Calculated properties

r2SCAN+rVV10 predicts that VPt3Se8 (No. 10) (remark: doubtful: it includes the strain energy of another functional's geometry) has a formation energy of -0.5 eV/atom.
MACE-MPA-0 (machine-learned potential) gives Au2SbAsO8 (C2) a formation energy of -0.9 eV/atom.
LDA predicts that HfTiSi4 (Amm2) (remark: doubtful: it includes the strain energy of another functional's geometry) has a formation energy of -0.7 eV/atom.
RPBE predicts that SnZr2CGe2 (No. 119) has a formation energy of 0.0 eV/atom.